First-principles data

Crystal	Case	Method	Remark	0 K bond dissociation energy [eV]
the gas-phase dissociation SbHCl → SbCl + H	-	CCSD(T)//ωB97X-D3(BJ)	not checked against measurements	2.48
gas-phase dissociation IrCp2 → IrCp + Cp	-	PBE0-D3(BJ)//ωB97X-D3(BJ)	not checked against measurements	4.56
the gas-phase dissociation SnOI2 → SnI2 + O	-	r2SCAN-D4//ωB97X-D3(BJ)	not checked against measurements	2.72
the gas-phase dissociation RuHCl3 → RuHCl2 + Cl	-	ωB97M-V//ωB97X-D3(BJ)	not checked against measurements; a ground state's spin is unsure	2.38
gas-phase dissociation Mg(allyl)2 → Mg(allyl) + allyl	-	PBE0-D3(BJ)//ωB97X-D3(BJ)	not checked against measurements	2.07
gas-phase bond fission of CHF₂CF₂ yielding C₂F₄ + H	parent molecule: 1,1,2,2-tetrafluoroethyl radical	B2GP-PLYP-D3(BJ)//ωB97X-D3(BJ)	not checked against measurements	2.13
gas-phase fragmentation of As(SH) into atomic arsenic and SH	-	PBE0-D3(BJ)//ωB97X-D3(BJ)	not checked against measurements	2.59
gas-phase dissociation AlH2(SMe) → AlH(SMe) + H	-	r2SCAN-D4//ωB97X-D3(BJ)	not checked against measurements	3.38
the gas-phase dissociation WO2(OiPr)2 → WO2(OiPr) + OiPr	-	r2SCAN-D4//ωB97X-D3(BJ)	not checked against measurements	4.71
gas-phase bond fission of SnFCl yielding SnCl + F	-	PBE0-D3(BJ)//ωB97X-D3(BJ)	not checked against measurements	4.96
gas-phase bond fission of CoOF₂ yielding CoOF + F	-	B2GP-PLYP-D3(BJ)//ωB97X-D3(BJ)	not checked against measurements	3.15
gas-phase dissociation MoCpBr2 → MoBr2 + Cp	-	B2GP-PLYP-D3(BJ)//ωB97X-D3(BJ)	not checked against measurements	4.02